First-principles data

r2SCAN on r2SCAN+rVV10 geometries predicts that a free-standing (100) film of 6 cation layers cut from non-polar orthorhombic (Pbcn) ZrO2 (indexed on a 5.0 × 5.6 × 5.2 Å cell, with 2 H2O taken up on each face per 29 Å² cell) (remark: not checked against measurements; the Pbcn crystal isn't quite a minimum; sensitive to the arrangement of H) has a magnitude of the vacuum potential step across the slab of 0.00 eV.
transition-state theory on r2SCAN+rVV10 gives the reaction Hf(NMe2)4 → HfC8H24N4(H)* (in which the surface's O-H bond parts, with what it took from the surface in brackets; Hf(NMe2)4 = tetrakis(dimethylamido)hafnium) at a full inhibitor layer of hexanethiol (bound by HexSH + OH* → C6H13S* + H2O; 4.2 per nm²) on amorphous HfO2 with 6.7 OH per nm² (1.19 nm² cell, gas at 10 Pa) (remark: not checked against measurements; one patch of a glass that a learned potential made; other bonds change too; with estimated vibrations) a log10 of the reverse rate constant in s⁻¹ at 250 °C of 0.1.
r2SCAN+rVV10 gives a near-interface N-Ga3 dangling bond for Al2O3 on GaN(0001) (1.1 Å into the GaN from interface 2, the N face, (000-1), of GaN against Al2O3, total charge 0, reaction: N• + H2 → N-H + H) (remark: one path at one site in one model; the start was held apart, and is no minimum; the released atom ends up bonded, not free; a doubtful saddle; no saddle lies above both ends; not checked against measurements) a barrier for the forward reaction of 0.00 eV.
ωB97M-V//ωB97X-D3(BJ) gives the removal of one chlorine atom from an isolated PtOCl2 molecule to leave PtOCl (remark: not checked against measurements; a ground state's spin is unsure; spin-contaminated) a bond dissociation energy at 0 K of 2.08 eV.
ωB97M-V//ωB97X-D3(BJ) gives the gas-phase dissociation MoCpH(CO)3⁺ → MoCp(CO)3 + H⁺ (remark: not checked against measurements) a 0 K dissociation energy of 8.87 eV.
DD-r2SCAN predicts that O_i in wurtzite gallium(III) nitride (space group P63mc) (overall spin moment 1 μB when the defect charge is -1, 0 μB when it is -2, metastable arrangement when it is -1) (remark: one charge is never the lowest (negative U); the carrier changes its orbital on the way; from an extrapolated curve; such barriers missed their lab check, and real ones can be far lower) has a ΔE_b for hole capture, q = -2 (classical, from potential energy curves along the configuration coordinate) of 0.53 eV.
r2SCAN meta-GGA gives an O atom (bonded to 2 In and 1 Zn; 2.85 Å from the defect) at an O vacancy (charge 0; the missing O was bonded to 1 In and 2 Zn; nearest metals In at 2.0 Å, Zn at 2.2 Å, Zn at 2.6 Å, Ga at 3.1 Å and Ga at 3.3 Å) in low-density amorphous InGaZnO4 (4.75 g/cm³) (remark: not checked against measurements; a learned potential made the glass; includes a lasting rearrangement of the glass; with the core hole its sign may differ) a ΔE_B(O 1s, initial state) with respect to the pristine-film O average of -0.73 eV and an initial-state O 1s core-level binding energy shift relative to the same atom in the defect-free structure of 0.04 eV.
transition-state theory on optB88-vdW//r2SCAN+rVV10 gives the reaction N-H* + Mo(NtBu)2(NMe2)2 → N-Mo(NtBu)(NHtBu)(NMe2)2* (Mo(NtBu)2(NMe2)2 = bis(tert-butylimido)bis(dimethylamido)molybdenum) on AlN(0001), with NH2 on three in four of the top Al atoms and NH3 on the rest (1.00 nm² cell, gas at 10 Pa) (remark: r2SCAN+rVV10 missed its lab check on sticking probabilities; a lower path may exist; crowded by its periodic images; the polar slab has an unscreened field; the product can fall back, so it assumes a further step that takes 1 s; the saddle may be that of another motion; with estimated vibrations) a log10 of the net rate per site in s⁻¹ at 150 °C, ignoring competing reactions of -23.4, a log10 of the net rate per site in s⁻¹ at 250 °C, ignoring competing reactions of -22.6, a log10 of the net rate per site in s⁻¹ at 350 °C, ignoring competing reactions of -22.0 and a log10 of the net rate per site in s⁻¹ at 450 °C, ignoring competing reactions of -21.6.
HSE06 hybrid DFT gives the polar Pca2₁ phase of Hf0.5Zr0.5O2 with 3.12 cat.% Ti (fully relaxed, single Zr16Hf15TiO64 SQS) (remark: not checked against measurements) an a lattice parameter of 5.258 Å, a b lattice parameter of 5.036 Å and a unit-cell edge c of 5.066 Å.
transition-state theory on r2SCAN+rVV10 gives one NH3 molecule in glassy SiO2 of low density (in the ring of 8 Si and 8 O forming one cell's limiting constriction, whose centre lies 2.74 Å from the nearest atom of the undistorted network, shortest contact 2.21 Å for H···O) (remark: not checked against measurements; the glass is a bond-switching model; the top is approximate, as no saddle converged; uncertain by an order of magnitude or more; a real film may be far more permeable) a log10 permeability coefficient (mol m⁻¹ s⁻¹ Pa⁻¹) for that cell at 200 °C, dilute gas of -13.6, a log10 permeability coefficient (mol m⁻¹ s⁻¹ Pa⁻¹) for that cell at 400 °C, dilute gas of -13.8 and a log10 permeability coefficient (mol m⁻¹ s⁻¹ Pa⁻¹) for that cell at 900 °C, dilute gas of -13.8.
transition-state theory on HSE06-D3(BJ)//r2SCAN+rVV10 predicts that the reaction O-H* + WF6 → O-WF5* + HF on amorphous Al2O3 with 7.2 OH per nm² (1.11 nm² cell, gas at 10 Pa) (remark: r2SCAN+rVV10 missed its lab check on sticking probabilities; a higher saddle may lie on the way; one patch of a glass that a learned potential made; other bonds change too; the slab has a lower form) has a log10 of the reverse rate constant in s⁻¹ at 250 °C of 7.2 and a log10 γ (γ = reaction probability per collision) at 250 °C of 0.0.
r2SCAN meta-GGA gives AlN in the zinc blende structure with zinc occupying 18.8% of the cation sites and compensating vacancies at 6.25% of the nitrogen sites (fully relaxed, single Al39Zn9N45 SQS) (remark: not checked against measurements) a relative energy (wurtzite phase = 0) of 81.7 meV per formula unit.
DFT-LDA predicts that 2D SnS (monolayer, SnS prototype) (+2% in-plane biaxial strain, relaxed starting from a polar phase) (remark: not checked against measurements) has a lattice constant along the armchair direction of 4.108 Å, a length of the zigzag lattice vector of 4.081 Å, a distance between the top and bottom atomic planes of 2.78 Å, an off-center displacement of the metal ions along the armchair axis of 0.216 Å, a 2D polarisation P_∥ parallel to the layer of 193 pC/m and an effective charge from the dipole moment per metal atom divided by its polar displacement of 4.7 e.
ωB97M-V//r2SCAN+rVV10 gives the ligand transfer F* + SiHCl(CH3)2 → Cl* + SiHF(CH3)2, which hands Cl to a top Zr atom (originally bonded to 6 F) on β-ZrF4(-111) (1.80 nm² cell) (remark: not checked against measurements) a binding energy of the reactant on the surface before reaction (negative if bound) of -0.68 eV, a ΔE (separated reactants → separated products) of -0.09 eV, a reaction energy from the separated reactants to the adsorbed products, before desorption of -0.54 eV and a reaction energy of the product desorption step of 0.46 eV.
detailed balance with unit sticking on r2SCAN+rVV10//rev-vdW-DF2 gives HN(CH3)2 adsorbed on Ru(0001) (remark: the same calculation in rev-vdW-DF2 missed its lab check on binding energies) a log10(k_d/s⁻¹) for desorption at 200 °C of 0.7, a log10(k_d/s⁻¹) for desorption at 300 °C of 3.5 and a log10(k_d/s⁻¹) for desorption at 400 °C of 5.4.
r2SCAN + T-matrix and Boltzmann transport predicts that Mo_C in cubic diamond (carbon) (neutral defect with 2 unpaired electrons, concentration 1 × 10²⁰ cm⁻³) (remark: this method missed its lab check; leaves out scattering by the defect's spin or reorientation) has an average inverse phonon lifetime due to defects at 4 THz of 12 ns⁻¹, an average inverse phonon lifetime due to defects at 6 THz of 780 ns⁻¹, an average inverse phonon lifetime due to defects at 8 THz of 56 ns⁻¹, an average inverse phonon lifetime due to defects at 12 THz of 68 ns⁻¹, an average inverse phonon lifetime due to defects at 16 THz of 150 ns⁻¹ and an average inverse phonon lifetime due to defects at 24 THz of 120 ns⁻¹.
transition-state theory on HSE06-D3(BJ)//r2SCAN+rVV10 gives the reaction RuEt(CO)2* + H2 → RuH(CO)2* + C2H6 (with further changes of bonds) on Si(100)-(2×1), with one H on each dimer atom, carrying the product of Si-H* + RuCpEt(CO)2 → Si-RuEt(CO)2* + CpH (surface cell area 1.18 nm², p = 10 Pa) (remark: not checked against measurements; a lower path may exist; includes a rearrangement of the surface; other bonds change too) a log10 of the net rate per site in s⁻¹ at 150 °C, ignoring competing reactions of 2.5, a log10 of the net rate per site in s⁻¹ at 250 °C, ignoring competing reactions of 2.5, a log10 of the net rate per site in s⁻¹ at 350 °C, ignoring competing reactions of 2.5 and a log10 of the net rate per site in s⁻¹ at 450 °C, ignoring competing reactions of 2.5.
optB88-vdW//rev-vdW-DF2 predicts that Si3H8 adsorbate on Si-terminated RhSi(011) with the MnP structure (lattice axes b < a < c) (remark: the same calculation in rev-vdW-DF2 missed its lab check; some starts fell apart, so it may be short-lived) has an adsorption energy, with more negative values meaning stronger binding of -0.88 eV and an energy of formation from SiH4(g) and H2(g) of -0.68 eV.
harmonic transition-state theory on RPBE//rev-vdW-DF2 predicts that the reaction CCCHCHCHCHCHO* → CHCHCHCHCHCC* + O* on Cu(111) has a log10 of the rate constant of the forward reaction in s⁻¹ at 200 °C of -0.4, a log10 of the rate constant of the forward reaction in s⁻¹ at 300 °C of 2.0, a log10 of the rate constant of the forward reaction in s⁻¹ at 400 °C of 3.7 and a log₁₀(k_−1/s⁻¹), reverse step, per site with θ = 1 for each reacting adsorbate, T = 300 °C of 6.6.
PBE0-D3(BJ)//ωB97X-D3(BJ) gives the metathesis reaction WF6 + Al(C2H5)3 → W(C2H5)F5 + Al(C2H5)2F in the gas phase (remark: not checked against measurements) an enthalpy of activation at 298 K (singlet pathway, from separated reactants) of 17.0 kJ mol⁻¹.
ωB97M-V//ωB97X-D3(BJ) predicts that gas-phase elimination of atomic fluorine from SiF(OH)2⁺ yielding Si(OH)2⁺ (remark: not checked against measurements) has a 0 K dissociation energy of 6.17 eV.
DFT-LDA gives a bilayer of GaSe-type In2SSe (Se-In-In-S from the bottom) on InSe in AbbA CbbC stacking (stacking sequence read from the bottom up, capital letters denote anions, lattice-matched by strain) (remark: not checked against measurements) an E_v vs. top-surface vacuum level of -6.005 eV and a vacuum-aligned CBM (top-side vacuum reference) of -4.933 eV.
r2SCAN+rVV10 gives a shorted capacitor of wurtzite AlN (0001) between CoSi2(110) electrodes (8 cation planes thick, fluorite-type CoSi2 strained to fit the film, abrupt single-domain model) (remark: the same calculation in HSE06 missed its lab check) an electron SBH at the interface on the tail side of the polarization vector of 1.72 eV, an electron SBH at the interface on the head side of the polarization vector of 2.88 eV, a p-type Schottky barrier with polarisation pointing away from the interface of 3.23 eV and a hole Schottky barrier height with polarization pointing toward the interface of 2.08 eV.
optB86b-vdW on r2SCAN geometries predicts that Y_Ni in nickel monosilicide (NiSi) (space group Pnma) (chemical potentials bounded by the elemental phases or spontaneous vacancy formation, competing compounds not considered) (remark: not checked against measurements) has a dissolution energy of Y from bulk Y (Ni-rich) of 3.26 eV and a dissolution energy of Y from bulk Y (Si-rich) of 2.28 eV.
harmonic transition-state theory on r2SCAN+rVV10//rev-vdW-DF2 predicts that *CH3C(CH)OH → *CH3C(CH)O + *H over Ir(211) (remark: the same calculation in rev-vdW-DF2 missed its lab check on barriers; the barrier may be too low, as DFT didn't follow the whole path) has a log10 of the rate constant of the forward reaction in s⁻¹ at 200 °C of 9.1, a log10 of the rate constant of the forward reaction in s⁻¹ at 300 °C of 9.8, a log10 of the rate constant of the forward reaction in s⁻¹ at 400 °C of 10.3 and a log₁₀(k_−1/s⁻¹), reverse step, per site with θ = 1 for each reacting adsorbate, T = 300 °C of 2.7.
a collision-limit estimate on r2SCAN-D4//PBE0-D3(BJ) gives the gas-phase reaction SnMe3(NEt2) → SnMe2(NEt2) + Me (remark: not checked against measurements) a common logarithm of an upper bound on the high-pressure-limit rate constant in s⁻¹ at 200 °C of -8.4, a common logarithm of an upper bound on the high-pressure-limit rate constant in s⁻¹ at 300 °C of -3.7 and a common logarithm of an upper bound on the high-pressure-limit rate constant in s⁻¹ at 400 °C of -0.4.
CCSD(T)//ωB97X-D3(BJ) predicts that gaseous TiF(OH) (name: fluoro(hydroxo)titanium) (remark: not checked against measurements) has an ionization energy without geometry relaxation of 7.49 eV, an AIE of 7.31 eV, a vertical electron affinity (VEA) of 0.74 eV, an adiabatic electron affinity (EA_a) of 0.79 eV and a vertical electron detachment energy of the anion of 0.80 eV.
rev-vdW-DF2 predicts that N loss from adsorbed MoNCl to give MoCl* and N* on β-Mo2N(001) with Mo/N termination (remark: this method missed its lab check; the surface itself rearranges) has an activation barrier relative to the adsorbed reactant of 0.93 eV.
optB88-vdW//rev-vdW-DF2 gives the reaction Cu(cod)* → Cu* + cod* on Al-terminated θ-CuAl2(001) (cod: 1,5-cyclooctadiene) (remark: this method puts whole depositions too far uphill; the surface itself rearranges) a ΔE_rxn (species adsorbed separately) of 0.04 eV.
HSE06 hybrid DFT predicts that B on N's site in Si2CN4 (space group Aea2) (on the 8b site with 1 C neighbours at a mean 1.21 Å) has a most positive stable charge state of 2 e.
PBE0-D3(BJ)//ωB97X-D3(BJ) predicts that gaseous ReO3Me (name: methyltrioxorhenium) has an ionization energy without geometry relaxation of 11.73 eV.
HSE06 hybrid DFT predicts that La4RuCd (space group F-43m) (r2SCAN structure) has a ρ₀λ product (constant mean free path approximation) of 41.3 ×10⁻¹⁶ Ω m².